r2SCAN predicts that a neutral In-on-Al antisite (site 1 of 3) in InGaAl3N5 in Imm2 (50-atom cell, from the pure elements) has a defect formation energy of 3.31 eV.